## Fe₅Si₇ [I4mm, no. 107]
r²SCAN results
mean atomic volume: 13 Å^3/atom

## YPd6Sb [P4/mmm]
HSE06 results
remark: doubtful: it includes the strain energy of another functional's geometry
ΔHf: -0.8 eV per atom

## Hf₆ZnBi₂ [P6̄2m, no. 189]
r²SCAN results
lattice parameter a: 7.665 Å
length of lattice vector c: 3.865 Å
density: 13.13 g cm⁻³
mean nearest-neighbour distance: 2.845 Å

## LaRhAuGa2 [P4/nmm]
HSEsol results
calculated band gap Eg: 0.0 eV

## VS [F-43m]
TPSS results
remark: doubtful: it includes the strain energy of another functional's geometry
energy difference ΔE with respect to the Pnma phase: 213.8 meV per atom

## U₄Ir₄TlIn [P4/m, no. 83], ε_biax = +0.75% in the (001) plane
r²SCAN results
magnetic moment: 0.8 μB/atom

## MgZnSn₂P₄O₁₆ [C2/m, no. 12]
r²SCAN results
lattice parameter a: 15.11 Å
b: 5.275 Å
length of lattice vector c: 7.913 Å
density: 4.274 g cm⁻³
mean nearest-neighbour distance: 1.602 Å
angle β between the conventional lattice vectors a and c: 119.4 deg

## C₆H₁₂N₂S₄ [P1̄, no. 2], external pressure of 4 GPa
rVV10 results
mean atomic volume: 9 Å^3/atom

## Pt₂CoNiAl₆ [Pm, no. 6], ε_biax = +4.5% in the (001) plane
WC results
density of states within about 0.2 eV of the Fermi energy: 0.317 states/eV per atom

## FeIr₈ [I4/mmm, no. 139], ε_biax = +1% in the (001) plane
PBEsol results
mean atomic volume: 14 Å^3/atom

## Sc5Sb4S [I4/mmm]
HSE06 results
density of states within about 0.2 eV of the Fermi energy: 0.208 states/eV per atom

## VHf₃S₄Te₄ [P3m1, no. 156], +3.6% shear deformation between [112̄0] and [0001]
r2SCAN+rVV10 results
magnetic moment: 0.1 μB/atom